compound  space group  system  functional  remark  result
1T-HfS2  P-3m1  vanadium (V, which isn't a vacancy) on Hf's site  r2SCAN+rVV10 with HSE06 band edges  this method missed its lab check on levels  0–0 transition energy for electron capture starting from charge state 0 1.21 eV; reorganization energy for electron capture by the q = 0 defect 0.43 eV; average vibrational quantum for electron capture by a centre of charge 0 33 meV; HR factor S, lower limit (e⁻ capture, charge state 0) 12.8; classical activation energy for non-radiative electron capture by a centre of charge 0 0.36 eV; PL FWHM (300 K, electron capture, initial charge 0) 0.37 eV
grain boundary diffusion of Cu along the Σ5 (310)[001] symmetric tilt grain boundary in fcc Rh  -  -  GGA-PBEsol  the same calculation in r2SCAN missed its lab check; may depend on the cell's width  activation energy for diffusion along [001] (including any defect formation energy) 2.15 eV; activation energy for diffusion along [1-30] (including any defect formation energy) 1.53 eV; activation energy in the easiest direction minus the bulk value -2.25 eV; activation energy in the easiest direction minus the bulk value, plus the segregation energy -2.46 eV
a-InGaZnO (In:Ga:Zn = 1:4:1)  -  In atom (with a share of the trapped electrons; neighbours O at 2.14, 2.19, 2.25 and 2.58 Å; H at 2.10 Å; nearest metal Ga at 2.63 Å; 1.72 Å from the defect) at an O vacancy holding one H (charge -1; as H on metal; the missing O was bonded to 1 In and 2 Ga; nearest metals In at 1.7 Å, Ga at 1.9 Å, Ga at 1.9 Å, Ga at 3.2 Å and Ga at 3.6 Å)  LAK on r2SCAN geometries  such values missed their lab check, which had only other elements; a learned potential made the glass; metals trap two of the electrons, and in HSE06 such forms are almost never as stable as charge +1  ¹¹⁵In C_Q 221 MHz; asymmetry ηQ of the quadrupole coupling tensor 0.73
m-HfO2  -  Y_Hf-H_i associate, charge -1, spin 1/2, about C1 symmetry, nucleus: Hf with 7 O at 2.04 to 2.26 Å, 5.64 Å from the atom with the most spin  DD-PBE0 on HSE06 geometries  hardly checked against measurements for such a metal; this charge is never the stable one; the orbital term is left out, and may be large; the isotropic part lacks core polarization  isotropic component of the ¹⁷⁷Hf hyperfine tensor 16.5 MHz; ¹⁷⁷Hf anisotropic hyperfine parameter b (A∥ = a + 2b) -0.41 MHz